Calculated properties

- bare Al(111) surface, ordered monolayer of the thiol C11H24S (R-SH → RS* + ½ H2, R = undecyl), 3.63 molecules/nm², 1 per cell: rev-vdW-DF2 (remark: this kind of calculation missed its lab check; such tilts were far too large) chain tilt with respect to the substrate normal 49 degrees
- bare tetragonal SrTiO3(001), SrO-ended, ordered monolayer of the thiol C6H6S (R-SH → RS* + H*, R = phenyl, H* on a surface anion), 3.3 molecules per nm², 1 per cell: rev-vdW-DF2 (remark: this kind of calculation missed its lab check; such tilts were far too large) chain tilt with respect to the substrate normal 45 degrees